First-principles data

| Formula | Space group | System | Functional | Result |
|---|---|---|---|---|
| InP | - | (001) biaxial strain, ε = -1% | PET-OMat-S (machine-learned potential) | energy relative to the unstrained cell 1.430 meV/atom; mean in-plane stress, positive in tension -0.859 GPa |
| Sn3Si7 | R3m, No. 160 | (0001) biaxial strain, ε = -1.6% | r2SCAN+rVV10 | energy relative to the unstrained cell 6.837 meV/atom; mean in-plane stress, positive in tension -2.912 GPa |
| BaSr2Ti3O9 | P-3m1, No. 164 | (0001) biaxial strain, ε = +0.5% | rigid-ion Morse (force field) | energy relative to the unstrained cell 0.750 meV/atom; mean in-plane stress, positive in tension 1.892 GPa |
| SnF2Br2 | Cmmm | +2.4% biaxial strain in the (010) plane | PET-OMAD-S+D3(BJ) (machine-learned potential) | energy relative to the unstrained cell 10.07 meV/atom; mean in-plane stress, positive in tension 2.397 GPa |
| CdHgZn6S8 | P3m1, No. 156 | [11-20]–[1-100] shear strain: +4.5% | Stillinger-Weber (force field) | energy relative to the unstrained cell 4.164 meV/atom; shear stress 1.386 GPa |
| HfZrTi2O8 | C2/m | +0.5% biaxial strain in the (100) plane | SevenNet-0+D3(BJ) (machine-learned potential) | energy relative to the unstrained cell 0.467 meV/atom; mean in-plane stress, positive in tension 1.280 GPa |
| Rb2SnF6 | P-3, No. 147 | [0001]–[1-100] shear strain: +1.8% | LDA | energy relative to the unstrained cell 0.344 meV/atom; shear stress 0.403 GPa |
| ZrGeTe | P4/nmm, No. 129 | +2.4% uniaxial strain parallel to [001] | r2SCAN+rVV10 | energy relative to the unstrained cell 1.044 meV/atom; uniaxial stress, positive in tension 0.071 GPa |
| SnGeO4 | Cmmm, No. 65 | [010]–[001] shear strain: +1.5% | PBEsol | energy relative to the unstrained cell 0.543 meV/atom; shear stress 1.033 GPa |
| Ga2AlAs3 | P-4m2, No. 115 | (110) biaxial strain, ε = +1.5% | GFN1-xTB (tight binding) | energy relative to the unstrained cell 2.581 meV/atom; mean in-plane stress, positive in tension 1.125 GPa |
| NaLaHf2O6 | I-42m, No. 121 | +1% uniaxial strain parallel to [001] | SevenNet-l3i5 (machine-learned potential) | energy relative to the unstrained cell 1.192 meV/atom; uniaxial stress, positive in tension 2.786 GPa |
| SnGe2SeTe2 | P3m1 | +1.5% biaxial strain in the (0001) plane, other dimensions held | PBEsol | energy relative to the unstrained cell 4.171 meV/atom; mean in-plane stress, positive in tension 1.735 GPa |
| Co2PAs | Pmc21, No. 26 | (001) biaxial strain, ε = -3.6% | PET-MAD-S 1.6 (machine-learned potential) | energy relative to the unstrained cell 27.51 meV/atom; mean in-plane stress, positive in tension -10.64 GPa |
| Pb4S2SeTe | P2/m | -1.5% biaxial strain in the (001) plane, other dimensions held | PET-MAD-S 1.6 (machine-learned potential) | energy relative to the unstrained cell 4.580 meV/atom; mean in-plane stress, positive in tension -1.702 GPa |
| PtSSe | - | sheet, +2% biaxial strain in its plane | PBEsol | energy relative to the unstrained cell 9.728 meV/atom; mean in-plane stress, positive in tension 1.989 N/m |
| SiGe | P3m1, No. 156 | (0001) biaxial strain, ε = +1.2% | LAK | energy relative to the unstrained cell 3.992 meV/atom; mean in-plane stress, positive in tension 2.358 GPa |